DFT results

We ran transition-state theory on optB88-vdW//r2SCAN+rVV10 on MoF6 adsorbed on a full inhibitor layer of bis(dimethylamino)dimethylsilane (bound by SiMe2(NMe2)2 + H* → SiC4H12N* + C2H7N; 2.1 per nm²) on OH-terminated amorphous SiO2 (4.1 OH nm⁻²) (10 Pa gas pressure, 1.45 nm² cell) (remark: not checked against measurements; one patch of a glass that a learned potential made; the slab has a lower form; with estimated vibrations) and found that its log10 θ_mol,eq (fractional, non-reactive) at 400 °C is -6.1.

We ran transition-state theory on optB88-vdW//r2SCAN+rVV10 on tetraisopropoxohafnium adsorbed on bare W(110) (1.48 nm² cell, gas at 10 Pa) (remark: not checked against measurements) and found that its log10 θ_mol,eq (fractional, non-reactive) at 250 °C is 0.0.

When tricarbonyl(2,3-dimethylbutadiene)ruthenium adsorbed on amorphous Si3N4 with 4.3 NH2 and 4.3 NH per nm² (1.16 nm² cell, gas at 10 Pa) is calculated with transition-state theory on HSE06-D3(BJ)//r2SCAN+rVV10 (remark: not checked against measurements; one patch of a glass that a learned potential made; the slab has a lower form), the log10 θ_mol,eq (fractional, non-reactive) at 250 °C is -6.3.